Calculated properties

GFN1-xTB (tight binding) predicts that rhombohedral Ge$_3$Si$_7$ (R3m) (remark: doubtful: the gap is so narrow that the bands may be inverted) has a hole eff. mass (directional harmonic avg.) of 0.268 m_e.
LAK gives monoclinic SnGe$_3$Se$_4$ (Pm) (under +2.25% shear between [010] and [001]) a hole eff. mass (directional harmonic avg.) of 0.347 m_e.
PBE predicts that orthorhombic KYTi$_2$O$_6$ (Amm2) has a hole eff. mass (directional harmonic avg.) of 1.401 m_e.
GLLB-SC gives W2Mo2S5Se3 (Pm) a hole eff. mass (directional harmonic avg.) of 0.811 m_e.
r²SCAN+D3(BJ) predicts that orthorhombic YSc$_2$Ga$_2$N$_5$ (Imm2) has a hole eff. mass (directional harmonic avg.) of 0.441 m_e.
LDA gives BaHI (P4/nmm) (+2.25% shear strain between [100] and [001]) a hole eff. mass (directional harmonic avg.) of 0.648 m_e, a ΔE vs. the undeformed cell of 0.862 meV per atom and a shear stress of 0.469 GPa.
In experiments on unstrained SiC (4H, P63mc), the hole mass is 1 m_e (300 K). PBEsol predicts that 14H-SiC (+3% (10$\bar{1}$0) biaxial strain, out-of-plane dimension fixed) has a hole eff. mass (directional harmonic avg.) of 0.664 m_e and an average in-plane stress (tensile positive) of 15.34 GPa.
PBE predicts that monoclinic Mg$_2$ScGa$_3$O$_8$ (Cm) (ε$_{biax}$ = +0.75% in the (001) plane) (remark: doubtful) has a hole eff. mass (directional harmonic avg.) of 1.095 m_e.
vdW-DF gives trigonal In$_2$Ga$_2$SSe$_3$ (P3m1) a hole eff. mass (directional harmonic avg.) of 0.244 m_e.
PBEsol gives YScAl2O6 (P21/c) a hole eff. mass (directional harmonic avg.) of 1.159 m_e.
LDA gives monoclinic Al$_4$P$_2$AsSb (Cm) (in the Ga$_4$P$_2$AsSb lattice) a hole eff. mass (directional harmonic avg.) of 0.261 m_e.
r²SCAN gives Al4Br7 (R-3m) a hole eff. mass (directional harmonic avg.) of 2.646 m_e.